Calculated properties

TiV₆Mo₅, (010) slab, ~13 Å thick ({110} of the parent cubic lattice), outermost V replaced by Ta by HSE -> work function 4.97 eV
VPtGa(110) surface (I4mm), film 5.9 angstroms in thickness by GGA-PBEsol -> work function 4.56 eV
Zr₂NbAg(110) surface (P4/mmm), film 9.6 angstroms in thickness by GGA-PBEsol -> work function 4.12 eV
Pt₂CuIn₄(11-20) surface (R-3m), film 8.6 angstroms in thickness by LDA -> work function 4.44 eV
Ti2TaMn3 (P4/mmm), (110) surface, 8.4 Å film by r²SCAN (remark: doubtful) -> work function 4.67 eV
V2AlC, (11-20) film, about 7 Å thick (on the ordered crystal's own axes), with Si for the outermost Al by GGA-PBEsol -> work function 3.86 eV
TiMo₂S₅Se, bromine substitutional on sulfur (BrS) (site 1 of 5) in a sheet, 1-in-15 replacement by WC (remark: doubtful) -> work function 5.74 eV
NiV2S4 (C2/m), (010) surface, 4.8 Å film by GGA-PBEsol -> work function 5.19 eV
Ta₅Mo₂, (0001) slab, ~13 Å thick ({111} of the parent cubic lattice), outermost Ta replaced by W by GGA-PBEsol -> work function 4.23 eV
BaPt₂Al₂(100) surface (P4/nmm), film 8.9 angstroms in thickness by HSE -> work function 3.28 eV
SrNbO₃(100) surface (Pnma), film 5.7 angstroms in thickness by HISS -> work function 2.35 eV
Rh₄Cu(10-11) surface (R-3m), film 9.2 angstroms in thickness by HSE -> work function 4.77 eV
PdSeI2 (P-1), (010) surface, 12.7 Å film by GGA-PBEsol -> work function 5.54 eV
Pt(311) surface, film 3.5 angstroms in thickness by r²SCAN -> work function 5.44 eV; vs expt.: Pt (fcc, Fm-3m): work function 5.65 eV (298 K)
Ta8Zn, (110) film, about 14 Å thick, with Nb for the outermost Ta by LDA -> work function 4.87 eV
CoCu8 (I4/mmm), (001) surface, 7.1 Å film by r²SCAN -> work function 4.59 eV
Ti2Nb, (001) film, about 13 Å thick, with Hf for the outermost Ti by LDA -> work function 3.62 eV
SrSc₄Ni₅(110) surface (P4/mmm), film 4.5 angstroms in thickness by r²SCAN -> work function 2.86 eV
FeCoNi(110) surface (P4/mmm), film 3.5 angstroms in thickness by optPBE-vdW -> work function 4.86 eV
Ti3Mo2 (R-3m), (0001) surface, 9.1 Å film by N12 -> work function 3.38 eV
Ti₂In(010) surface (Cmcm), film 14.4 angstroms in thickness by HSE -> work function 4.25 eV
Au2Ag3 (Fdd2), (010) surface, 10.5 Å film by LDA (remark: doubtful: a label or description may not fit the structure that was computed) -> work function 4.63 eV
Ir₂BiO₆(11-20) surface (P-31m), film 7.9 angstroms in thickness by HISS (remark: not the ground state; doubtful) -> work function 6.10 eV
Co₂NiAl₄(11-20) surface (R3m), film 4.1 angstroms in thickness by AM05 (remark: doubtful) -> work function 3.91 eV